crystal & case & method & remark & result \\
\hline
perovskite CaTiO$_3$ with 1 Mg and 2 Ta both substituting for Ti per 8 formula units & most stable configuration found, fully relaxed, P1 symmetry, pseudocubic a ≤ b ≤ c & DFT (PBEsol) & not checked against measurements; includes local shifts around the defects & mean polar off-centring of titanium along the a axis 0.024 Å; mean polar off-centring of titanium along the b axis 0.011 Å; polar displacement parallel to c averaged over titanium sites 0.047 Å \\
otherwise hydrogen-covered InN(0001) surface & reaction NH2* + H* → NH* + H2(g) (elimination from an adsorbed fragment; the group's H leaves with the other site's H) at two neighbouring top atoms (In-NH2 and In-H), three out of four top-layer atoms carry H, 1.30 nm² simulation cell & r²SCAN+rVV10 & not checked against measurements; the surface rearranged as it relaxed & activation energy E$_a$ 1.78 eV; E$_a$,rev (from adsorbed products) 0.64 eV \\